Simulation summary

Q: What does DFT (LDA) give for the (0 1 0) face of AlGaInBSb4 [Cm, no. 8] (4.3 Å thick film) (remark: doubtful: it includes the strain energy of another functional's geometry)?
A: The surface energy per unit area is 0.43 J m-2.